r2SCAN ΔSCF on r2SCAN+rVV10 geometries predicts that a C atom (in CH3Ga; bonded to 3 H and Ga) of reacted GaMe3 (split into CH3Ga (on Mo) and 2 × CH3 (on Mo)) on bare Mo(110) surface (adsorption density 0.89 nm⁻²) (remark: not checked against measurements; other products may be lower) has a C 1s core-electron binding energy shift (ΔCEBE) from C attached to 3 H and one Ga in gaseous Me3Ga, with the substrate's pre-adsorption work function φ added of -1.35 eV, an initial-state part of the C 1s shift (relative to C bonded to 3 H and Ga in gaseous GaMe3, after adding the adsorbate-free surface's work function) of 0.88 eV and a final-state (screening) part of the C 1s shift (relative to C bonded to 3 H and Ga in gaseous GaMe3, after adding the adsorbate-free surface's work function) of -2.23 eV. r2SCAN+rVV10 predicts that the band of the antisymmetric Si-C stretch of CH3 bonded to Si (mixed with the rock of CH3 bonded to Si; skeletal bend at Si bonded to two C, N and O; one mode per cell) at the reacting site after the step O-H* + SiMe3(NMe2) → O-SiMe2(NMe2)* + CH4 on OH-terminated amorphous SiO2 (4.1 OH nm⁻²) (supercell cross-section 1.5 nm²) (remark: not checked against measurements; one small patch, and a learned potential made the glass; noisy force constants; the product may have lower forms) has an out-of-plane IR intensity per cell of 0.7 km/mol. r2SCAN+rVV10//rev-vdW-DF2 predicts that the reaction AlH(CH3)2* → AlH(CH3)* + CH3* on Al/Ir-terminated IrAl(110) (remark: the same calculation in rev-vdW-DF2 missed its lab check; a bond is so stretched that an adsorbate may be little more than its pieces; it probably has a faster way to split) has an intrinsic activation energy of the surface step, from the adsorbed reactant of 0.28 eV. r2SCAN on HSE06 geometries gives a substitutional carbon atom neighboring nitrogen at an interstitial site in Si (charge 0, spin 1/2, about C1 symmetry, nucleus: C with 4 Si at 1.91 to 2.01 Å, part of the defect, 1.91 Å from the atom with the most spin) a spin-up minus spin-down electron count in the atom's Voronoi cell of 0.032 electrons. LDA gives polar orthorhombic (Pca21) HfO2 with Mg on 3.12% of the cation sites and compensating vacancies on 1.56% of the O sites ((001) film at +1% biaxial strain, one quasi-random Hf31MgO63 cell, uniform polarization reversal through the tetragonal structure) (remark: not checked against measurements; the tetragonal structure is distorted) an energy barrier for polarization reversal of 64.6 meV per formula unit, a ΔE between final and initial polarization states, E_final − E_initial, with dopants kept on their original sites of 8.2 meV per formula unit and a P_sp (half the switching charge along c) of 50.1 μC/cm². LDA predicts that perovskite SrTiO3 with 2 Ta for Ti and 1 Sr vacancy in 8 formula units (lowest arrangement found, stress-free, space group P2, pseudocubic axes a ≤ b ≤ c) (remark: the same calculation in PBEsol on the r2SCAN+rVV10 structure missed its lab check) has an ε_∞,aa of 5.97, an optical dielectric constant along the b axis of 6.03 and a high-frequency dielectric constant along c of 5.80. r2SCAN+rVV10 gives a free-standing (111) film of 5 cation layers cut from polar orthorhombic (Pca21) Hf0.5Zr0.5O2 (polar axis c, Hf and Zr in alternate planes, with 3 H2O taken up on each face per 45 Å² cell) (remark: not checked against measurements; sensitive to the arrangement of H) a vacuum level (VL) offset of the +P face with respect to the −P face of -1.80 eV and a shift in bulk-based ionization potential from the bare-slab value (averaged over both surfaces) of -0.74 eV. r2SCAN gives Ge (Fd-3m, #227) ([111] tensile test at a constant confining pressure of 8 GPa, other stresses relaxed, stress and strain measured from the hydrostatically compressed state) a σ_true at 15% tensile strain of 20.2 GPa, a σ_true at 17.5% tensile strain of 21.1 GPa, a σ_true at 20% tensile strain of 21.5 GPa, a σ_true at 22.5% tensile strain of 21.3 GPa and a σ_true at 25% tensile strain of 20.8 GPa. vdW-DF2 predicts that BuOH adsorbed on bare RuO2(110) (coverage 0.85 per nm², intact) (remark: the same calculation in r2SCAN+rVV10 missed its lab check) has an electronic adsorption energy ΔE_ads, exothermic negative of -1.68 eV. HSE06 gives a Si dangling bond (backed by three Si, a centre of the Pb family) near the interface of interface model 2 of SiO2 on Si(110) (distance from interface 1 into the Si: 1.2 Å) (remark: one site in one model; this method failed its lab check) a (+1/0) charge transition level above the Si VBM of 0.09 eV, an E_CBM(Si) − ε(+1/0) of 1.04 eV, a +1/0 trap level above the valence band edge of amorphous SiO2 of 3.71 eV, an E_c − E(+1/0), amorphous SiO2 of 3.76 eV, a (0/-1) charge transition level above the Si VBM of 1.00 eV and an E_CBM(Si) − ε(0/-1) of 0.13 eV. PBEsol on HSE06 geometries gives an oxygen dopant on a phosphorus site in InP (charge 0, spin 1/2, about Td symmetry, nucleus: P with 4 In at 2.56 Å, 7.23 Å from the atom with the most spin, mean of 12 alike, the lower in isotropic coupling's size of 2 such) a spin-up minus spin-down electron count in the atom's Voronoi cell of 0.001 electrons. PBEsol at r2SCAN's lattice predicts that a carbon dopant on an oxygen site neighboring a tungsten dopant on a hafnium site in monoclinic HfO2 (charge state 0, 3-fold coordinated O site, C1 symmetry) has a C–W bond length at the defect of 1.786 Å. r2SCAN gives an O atom (bonded to 1 In, 2 Ga and 1 Zn at 1.93 to 2.46 Å) in InGaZnO4 quenched into the amorphous state at 3 K ps⁻¹ (undefected host, quenched structure no. 7) (remark: such values missed their lab check; a learned potential made the glass; the sign means little, as η is near 1) a ¹⁷O quadrupolar coupling constant C_Q of -2.65 MHz and a η_Q of 0.91. DD-PBE0 on HSE06 geometries gives F on C's site next to N on C's site in 4H-SiC (P63mc) (4H polytype, charge -1, spin 1/2, on the hexagonal site of C and the quasi-cubic site of C, about C1 symmetry, nucleus: Si with 3 C at 1.88 to 1.96 Å and 1 F at 2.01 Å, with the most spin) (remark: the isotropic part lacks core polarization) an isotropic hyperfine constant a(²⁹Si) of -335 MHz and an axial component b of the ²⁹Si hyperfine tensor (A∥ = a + 2b) of -27.4 MHz. HSE06 gives a germanium dopant on a lanthanum site neighboring a lanthanum vacancy in hexagonal La2O3 (ground-state configuration in each charge state) (remark: not checked against measurements) a formation energy change ΔE_form at the VBM for defect charge -2 and a -1.5% hydrostatic change in cell volume of -22 meV, a formation energy change ΔE_form at the VBM for defect charge -2 and a +1.5% hydrostatic change in cell volume of -17 meV, a formation enthalpy change of the defect in charge state -2 with -2% equibiaxial strain in the (001) plane, Fermi energy at the valence-band edge of -541 meV, a formation enthalpy change of the defect in charge state -2 with +2% equibiaxial strain in the (001) plane, Fermi energy at the valence-band edge of 6 meV, a formation energy at -1% strain under [100] uniaxial stress relative to the unstrained crystal, charge state -2, energetically most favourable orientation, Fermi level at the valence band maximum of -104 meV and a formation energy at +1% strain under [100] uniaxial stress relative to the unstrained crystal, charge state -2, energetically most favourable orientation, Fermi level at the valence band maximum of -30 meV. LAK on r2SCAN geometries gives a Zn atom (bonded to 5 O at 1.92 to 2.28 Å) in amorphous 4:1:1 indium-gallium-zinc oxide (undefected host, quenched structure no. 4) (remark: such values missed their lab check; a learned potential made the glass) a ⁶⁷Zn C_Q of -26.1 MHz.